Computed values

compound & system & theory & remark & enthalpy relative to the separated reactants at 298 K [kJ mol⁻¹] \\
\hline
intermediate species in the formation of MoH(BH$_2$O)F$_4$ from MoOF$_4$ and BH$_3$ by gas-phase addition & singlet, both breaking and forming bonds present & PBE0-D3(BJ)//ωB97X-D3(BJ) & not checked against measurements & -32.9 \\
the reactant complex of the gas-phase abstraction WOF4 + CH3 → WOF3 + CH3F & doublet & PBE0-D3(BJ)//ωB97X-D3(BJ) & not checked against measurements; strong spin-orbit coupling is left out & -26.0 \\
product complex of the gas-phase ligand exchange MoCl4 + Al(N(CH3)2)3 → Mo(N(CH3)2)Cl3 + Al(N(CH3)2)2Cl & spin triplet & r²SCAN-D4//ωB97X-D3(BJ) & not checked against measurements & -212.3 \\
product complex of the gas-phase silylation Ir(Me-amd)(CO)2 + SiH4 → Ir(SiH3)(CO)2 + HMe-amd & singlet; HMe-amd: N,N'-dimethylacetamidine, Me-amd: N,N'-dimethylacetamidinate & PBE0-D3(BJ)//ωB97X-D3(BJ) & not checked against measurements & -69.5 \\
pre-reactive complex of the abstraction MoO$_2$Cl$_2$ + CH$_3$ → MoO$_2$Cl + CH$_3$Cl in the gas phase & in the doublet electronic state & PW6B95-D3(BJ)//ωB97X-D3(BJ) & not checked against measurements & -10.0 \\
the reactant complex of the gas-phase protolysis RuOF4 + N2H4 → RuO(NH2NH)F3 + HF & singlet & PBE0-D3(BJ)//ωB97X-D3(BJ) & not checked against measurements; spin-contaminated & -103.0 \\
the product complex of the gas-phase ligand exchange ZrCl4 + Zn(C2H5)2 → Zr(C2H5)Cl3 + Zn(C2H5)Cl & singlet & PW6B95-D3(BJ)//ωB97X-D3(BJ) & not checked against measurements & -58.6 \\
reaction intermediate of IrF$_6$ + BCl$_3$ → IrClF$_5$ + BCl$_2$F (ligand exchange, gas phase) & quartet, whose only reacting bonds are the old Ir-F and the new B-F & ωB97M-V//ωB97X-D3(BJ) & not checked against measurements; strong spin-orbit coupling is left out & 8.0 \\
the reactant complex of the gas-phase abstraction Ru(cymene)(tmm) + CH3 → Ru(cyclo[C(C(CH3)2)CHCHC(CH3)CHCH])(tmm) + CH4 & doublet; cymene: p-cymene, tmm: trimethylenemethane & r²SCAN-D4//ωB97X-D3(BJ) & not checked against measurements & -2.6 \\
reactant complex of the gas-phase reaction CoCp(CO) + HOSiH2OSiH2OH → CoH(OSiH2OSiH2OH)Cp(CO) & triplet; second reactant: a molecular model of a pair of neighbouring silanols; surface modeled: silica & PW6B95-D3(BJ)//ωB97X-D3(BJ) & not checked against measurements & -50.8 \\
reactant complex of the gas-phase oxidative addition MoCp(CO)(NO) + Si2H6 → Mo(SiH3)2Cp(CO)(NO) & spin multiplicity 1 & PW6B95-D3(BJ)//ωB97X-D3(BJ) (ωB97X-V for some structures) & not checked against measurements & -156.7 \\
reaction intermediate of CuCl + Al(C$_2$H$_5$)$_3$ → Cu(C$_2$H$_5$) + Al(C$_2$H$_5$)$_2$Cl (ligand exchange, gas phase) & singlet, both breaking and forming bonds present & r²SCAN-D4//ωB97X-D3(BJ) & not checked against measurements & -180.0 \\
post-reactive complex for InF$_3$ + SiH$_4$ → In(SiH$_3$)F$_2$ + HF (silylation, gas phase) & spin multiplicity 1 & ωB97M-V//ωB97X-D3(BJ) & not checked against measurements & -80.1 \\
post-reactive complex for RuF5 + Zn(C2H5)2 → Ru(C2H5)F4 + Zn(C2H5)F (ligand exchange, gas phase) & quartet state & r²SCAN-D4//ωB97X-D3(BJ) (ωB97X-V for some structures) & not checked against measurements; spin-contaminated & -255.4 \\
encounter complex in the gas-phase silyl-transfer reaction between CuCl and SiHCl$_3$ yielding Cu(SiCl$_3$) and HCl & spin multiplicity 1 & r²SCAN-D4//ωB97X-D3(BJ) & not checked against measurements & -100.9 \\
an intermediate of the gas-phase reaction SiCl(CH3)3 + Si(NH2)(OSiH3)3 → Si(CH3)3(NH2) + SiCl(OSiH3)3 & singlet, whose only reacting bonds are the old Si-N and the new Si-N; second reactant: a molecular model of an amino group on oxide; surface modeled: silicon oxynitride & ωB97M-V//ωB97X-D3(BJ) & not checked against measurements & 17.2 \\
product complex for Al(CH$_3$)$_3$ + Si(OCH$_3$)(OSiH$_3$)$_3$ → Al(CH$_3$O)(CH$_3$)$_2$ + Si(CH$_3$)(OSiH$_3$)$_3$ in the gas phase & singlet; second reactant: a molecular model of a methoxy group; surface modeled: silica & PBE0-D3(BJ)//ωB97X-D3(BJ) & not checked against measurements & -115.6 \\
intermediate of the gas-phase ligand exchange Rh(CH2CHCHCH2)Cp + AlH3 → RhH(CH2CHCHCH2) + AlH2Cp & singlet, both breaking and forming bonds present & PBE0-D3(BJ)//ωB97X-D3(BJ) & not checked against measurements & -89.1 \\
reactant complex of the gas-phase oxidative addition Ir(acac) + NH3 → IrH(acac)(NH2) & singlet; acac: acetylacetonate & PW6B95-D3(BJ)//ωB97X-D3(BJ) & not checked against measurements & -165.7 \\
encounter complex for gas-phase conversion of SiH(CH3)3 and AlCl3 into SiHCl(CH3)2 and Al(CH3)Cl2 by ligand exchange & singlet state & r²SCAN-D4//ωB97X-D3(BJ) & not checked against measurements & -61.6 \\
product complex of the gas-phase reaction Al(CH3)3 + Si(OH)3(Si(OH)3) → Al(Si(OH)3)(CH3)2 + Si(OH)3(CH3) & singlet; second reactant: a molecular model of an oxygen vacancy, which is an Si-Si bond; surface modeled: silica & ωB97M-V//ωB97X-D3(BJ) & not checked against measurements & -144.7 \\
product-side complex along the gas-phase abstraction path from MoO$_2$Cl$_2$ + SiCl$_3$ to MoO$_2$Cl + SiCl$_4$ & in the doublet electronic state & PBE0-D3(BJ)//ωB97X-D3(BJ) & not checked against measurements & -63.8 \\
product complex of the gas-phase silylation Mo(N(CH3)2)4 + SiH4 → Mo(N(CH3)2)3(SiH3) + HN(CH3)2 & spin multiplicity 1 & r²SCAN-D4//ωB97X-D3(BJ) & not checked against measurements & 29.5 \\
encounter complex in the gas-phase silyl-transfer reaction between YCl$_3$ and SiH$_4$ yielding Y(SiH$_3$)Cl$_2$ and HCl & spin multiplicity 1 & PBE0-D3(BJ)//ωB97X-D3(BJ) & not checked against measurements & -38.0 \\